Computed values

Ge, Hf_Ge, neutral, off-site Hf, vacancy–interstitial-like, defect concentration 1×10²⁰ cm⁻³ / PBEsol (partly with r2SCAN force constants) + T-matrix and Boltzmann transport (remark: the same calculation in r2SCAN missed its lab check; rough, as its electronic state depends on the k-points; the host's gap nearly or wholly closes in this functional; rough, as an atom is too loosely held to be harmonic; sensitive to a small gap between the defect's levels) / κph at room temperature for a 20 nm phonon-boundary scattering length: 4.22 W/(m·K) / κph at room temperature for a 100 nm phonon-boundary scattering length: 6.22 W/(m·K) / κph at room temperature for a 1000 nm phonon-boundary scattering length: 7.59 W/(m·K)
unsupported (011) nanosheet comprising 7 cationic layers of orthorhombic Pca21-Hf0.5Zr0.5O2, P ∥ c, alternating Hf/Zr planes, unpassivated / r2SCAN+rVV10 (remark: not checked against measurements; it may have no barrier to the lower form; only metastable; the k-mesh can miss a band edge) / bulk-referenced electron affinity (positive polarization face): 0.89 eV / Eea relative to the bulk conduction-band edge (negatively polarised face): 2.71 eV
ionizing electron–Mo(C2H4) collision yielding C2H4⁺ + Mo + 2e in the gas phase / ωB97M-V//ωB97X-D3(BJ) (remark: not checked against measurements) / reaction threshold energy from thermochemistry at 0 K: 10.94 eV
GaN, Ru_Ga, in the q = +1 charge state / DFT-HSE06 (remark: from a small supercell, whose images affect the defect strongly) / on-site IFC of Ru (softest axis): 19.1 eV/Å² / intermediate principal on-site spring constant k_mid of ruthenium: 22.3 eV/Å² / on-site spring constant k_max of ruthenium in the direction of greatest stiffness: 22.3 eV/Å²
a 5-layer stack of WS2 in AbA BcB CbC BcB CbC stacking, sites lettered from the bottom, anions in capitals / rev-vdW-DF2 (remark: not checked against measurements) / ⟨φ⟩_2 − ⟨φ⟩_1 (layer averages of the electrostatic potential at the atoms, numbered from the lowest layer): -52.4 mV / ⟨φ⟩_3 − ⟨φ⟩_2 (layer averages of the electrostatic potential at the atoms, numbered from the lowest layer): -0.7 mV / ⟨φ⟩_4 − ⟨φ⟩_3 (layer averages of the electrostatic potential at the atoms, numbered from the lowest layer): -0.1 mV / ⟨φ⟩_5 − ⟨φ⟩_4 (layer averages of the electrostatic potential at the atoms, numbered from the lowest layer): -8.1 mV
GaAl7N8 [Cm], Ti on Al's site, an ordered alloy, on the 4b site with 4 N neighbours at a mean 1.89 Å, with the pure elements as reservoirs / r2SCAN with HSE06 band edges (remark: not checked against measurements) / midgap formation energy: 0.31 eV / ground-state defect charge for EF − EV = Eg/2: 1 e
Ga2O3 in the amorphous phase, O atom (bonded to 3 Ga at 1.85 to 1.87 Å), quenched sample no. 2, free of defects / DFT-r2SCAN (remark: such values missed their lab check; a learned potential made the glass) / ¹⁷O C_Q: 5.79 MHz / quadrupole asymmetry parameter η: 0.12
AlEt3 adsorbed on bare Si(100), with buckled dimers (p(2×2)), non-dissociative adsorption, θ = 0.85 nm⁻² / RPBE-D3//r2SCAN+rVV10 (remark: the same calculation in r2SCAN+rVV10 missed its lab check; counts from the monomer, though the vapour can be largely dimers; at best metastable, as a reacted form is lower in r2SCAN+rVV10) / energy of adsorption, negative when adsorption is favorable: -1.18 eV
clean Cu(111), tetrakis(ethylmethylamido)hafnium adsorbed on a full inhibitor layer of 3-hexyne (bound by hexyne → C6H9* + ½ H2; 2.7 per nm²), less one molecule per cell,, 1.48 nm² slab cell, gas phase at 10 Pa / transition-state theory on rev-vdW-DF2//r2SCAN+rVV10 (remark: not checked against measurements; with estimated vibrations) / log10(equilibrium coverage) of the molecularly adsorbed species at 250 °C, as a fraction of sites and with reactions neglected: -8.7
P21/c HfO2 with 6.25% of the cations replaced by B, charge-balanced by O vacancies at 1.56% site concentration, stress-free, Hf30B2O63 SQS supercell, one configuration / DFT (LDA) / εr^S (static, mean): 16.3 / ε_min^S (static, smallest principal value): 14.2 / intermediate principal component of the static permittivity tensor (clamped): 16.7 / largest principal static εr at constant strain: 18.0
AuAl [P21/m], gold–aluminum divacancy, lattice parameter β = 92 deg / PBEsol + transition-state theory with r2SCAN vibrations (remark: the same calculation in r2SCAN missed its lab check on diffusion in compounds; a lower path may exist) / log10 of the defect diffusion coefficient along the b axis in cm²/s at 300 °C: -5.3
perovskite CaHfO3, (110) film at -2% biaxial strain, space group Pnma, pseudocubic axes a ≤ b / PBEsol on r2SCAN+rVV10 geometries (remark: not checked against measurements) / average oxygen Born charge along a: -2.69 e / bb component of the Born effective charge tensor averaged over O sites: -2.69 e / mean O Born charge Z* parallel to the c axis: -2.64 e
one Br atom on free-standing monolayer h-BN with a four-atom hole (one N and its three neighbours) whose 6 rim atoms are replaced by O, at the transition state for passing through / r2SCAN+rVV10 (remark: within the noise) / harmonic wavenumber of the guest with the sheet held still (3rd highest mode, negative if imaginary): -80 cm-1
gaseous 1,3-butadiene, C atom (bonded to 2 H and C; one of 2 alike), free molecule / RPBE ΔSCF on r2SCAN+rVV10 geometries / C 1s core ionization energy (vacuum-level reference, calibrated using one measured peak): 290.05 eV / C 1s binding energy shift relative to C bonded to 4 H in gas-phase CH4: -0.79 eV
amorphous In-Ga oxide (In:Ga = 1:5), O atom (bonded to 3 Ga; 3.27 Å from the defect) at interstitial H (charge +1; as a hydroxyl; nearest metals Ga at 2.4 Å, Ga at 2.6 Å, In at 2.7 Å, Ga at 2.9 Å and Ga at 3.6 Å) / HSE06 on r2SCAN geometries (remark: such values missed their lab check; a learned potential made the glass) / ¹⁷O C_Q: 4.85 MHz
amorphous ternary oxide containing indium and zinc in a mole ratio of 1 to 3, O atom (bonded to 1 In and 3 Zn; 2.86 Å from the defect) at interstitial H (charge -1; as H on metal; nearest metals Zn at 1.6 Å, Zn at 1.7 Å, In at 2.7 Å, Zn at 2.7 Å and In at 2.8 Å) / DFT-r2SCAN (remark: such values missed their lab check; a learned potential made the glass; usually not the lowest form at this charge) / ¹⁷O C_Q: 1.46 MHz / quadrupole asymmetry parameter η: 0.21